rev-vdW-DF2//r2SCAN+rVV10 predicts that the reaction [C4H9O3P]H* + Mo(NtBu)2(NMe2)2 → [C4H9O3P]Mo(NtBu)2(NMe2)* + HNMe2 (Mo(NtBu)2(NMe2)2 = bis(tert-butylimido)bis(dimethylamido)molybdenum) at a full inhibitor layer of butylphosphonic acid (bound by BuPO3H2 + OH* → PC4H10O3* + H2O; 3.4 per nm²), less one molecule per cell, on amorphous SiO2 with 4.1 OH per nm² (1.45 nm² cell) (remark: not checked against measurements; a lower path may exist; one patch of a glass that a learned potential made; the slab has a lower form; the top may be a constrained point on the way into the layer) has a transition-state energy relative to the separated reactants of -0.52 eV.